Compound	Space group	System	Method	Result
LiCuZrS3	Cmcm	+2.25% biaxial strain in the (001) plane	PET-MAD-S 1.6+D3(BJ) (machine-learned potential)	strain energy Es 7.386 meV atom⁻¹; average in-plane stress (tensile positive) 2.819 GPa
rhombohedral BaAl2SnO6 (barium aluminum tin oxide)	R32	pressurized to 1.5 GPa	HSE06@PBE	calculated E_gap 1.66 eV
tetragonal Cd4GeS3Te2	I4mm	-	DFT-LDA	formation energy from the elements -0.37 eV atom⁻¹
In2PAs	P-4m2	-0.5% biaxial strain in the (001) plane	CHGNet 0.3.0 (machine-learned potential)	average volume per atom 28.0 A^3/atom